Formula  Symmetry  Case  Functional  Remark  Result
nickel disilicide (NiSi2)  Fm-3m  vacancy-mediated Na diffusion, on the Si sublattice, in a pair with one Si vacancy  RPBE on r2SCAN geometries  not checked against measurements  solute–vacancy binding energy (positive = attractive) 0.19 eV
amorphous Al2O3 on β-Ga2O3(-201)  -  Al atom (bonded to 4 O at 1.78 to 1.86 Å; 1.7 Å from the defect's centre; 3.0 Å into the amorphous Al2O3 from the interface) at an O vacancy (charge +2; 1.9 Å into the amorphous Al2O3 from the interface) in a stack  PBEsol ΔSCF on HSE06 geometries  atoms' shifts narrowly missed their lab check; one small model of the interface; the glass has partly ordered; the frozen core made Al's shifts 12% off in test molecules  Al 2p chemical shift relative to the same atom in the absence of the defect 0.97 eV; Al 2p core-level shift in the initial-state approximation, with respect to the same atom in the absence of the defect 0.96 eV; core-hole screening contribution to the Al 2p shift with respect to the same atom in the absence of the defect 0.01 eV
hydroxylated m-HfO2(-111) surface (OH coverage: 2.3 nm⁻² terminal, 2.3 nm⁻² bridging)  -  band of the antisymmetric Hf-O stretch of O bonded to two Hf (mixed with the antisymmetric Hf-O stretch of O bonded to three Hf; one mode per cell) at the reacting site after the step O-H* + O-Hf(OH)3* → (O)2Hf(OH)2* + H2O (earlier: HfCl4 binds at O-H and loses Cl as HCl, then H2O replaces the grafted group's Cl with OH, releasing HCl (three times)), slab model with a cell area of 1.3 nm²  r2SCAN+rVV10  such values missed their lab check in r2SCAN+rVV10; the product may have lower forms; less sure, as it couples to atoms that were held  harmonic wavenumber 723 cm⁻¹; harmonic wavenumber with deuterium substituted for hydrogen 724 cm⁻¹
(0001) facet of LaF3  -  ligand transfer F* + SiFCl3 → Cl* + SiF2Cl2, which hands Cl to a top La atom (originally bonded to 9 F), in-plane supercell area: 1.33 nm2  transition-state theory on ωB97M-V//r2SCAN+rVV10  r2SCAN+rVV10 missed its lab check on barriers; a lower path may exist; other bonds change too  log10 of the reaction rate per free site (s⁻¹) from the gas at 1 Torr and 150 °C 4.0; log10 of the reaction rate per free site (s⁻¹) from the gas at 1 Torr and 250 °C 3.3; log10 of the reaction rate per free site (s⁻¹) from the gas at 1 Torr and 350 °C 2.9; common logarithm of the elementary-step rate constant in s⁻¹ at 150 °C, referenced to the adsorbed state 7.5; common logarithm of the elementary-step rate constant in s⁻¹ at 250 °C, referenced to the adsorbed state 8.5; common logarithm of the elementary-step rate constant in s⁻¹ at 350 °C, referenced to the adsorbed state 9.1